Calculated properties

According to RPBE on rescaled r2SCAN geometries, C trapped at a vacancy of Al in Ru2Al3 [I4/mmm] (the lowest of the inequivalent Al sites) (remark: not checked against measurements) has a base-10 logarithm of the number of vacancies per host atom needed to bind half of the carbon atoms at 100 °C of -28.7, a base-10 logarithm of the number of vacancies per host atom needed to bind half of the carbon atoms at 400 °C of -16.2 and a base-10 logarithm of the number of vacancies per host atom needed to bind half of the carbon atoms at 800 °C of -10.3. According to r2SCAN, C trapped at a vacancy of N in WN [Pm-3m] (remark: not checked against measurements) has a base-10 logarithm of the number of vacancies per host atom needed to bind half of the carbon atoms at 100 °C of -15.5, a base-10 logarithm of the number of vacancies per host atom needed to bind half of the carbon atoms at 400 °C of -8.9 and a base-10 logarithm of the number of vacancies per host atom needed to bind half of the carbon atoms at 800 °C of -5.9. At the PBEsol on rescaled r2SCAN geometries level, the V_Nb–C complex in NbSi₂ [#180] (remark: not checked against measurements) shows a base-10 logarithm of the number of vacancies per host atom needed to bind half of the carbon atoms at 100 °C of -12.8, a base-10 logarithm of the number of vacancies per host atom needed to bind half of the carbon atoms at 400 °C of -7.5 and a base-10 logarithm of the number of vacancies per host atom needed to bind half of the carbon atoms at 800 °C of -5.1.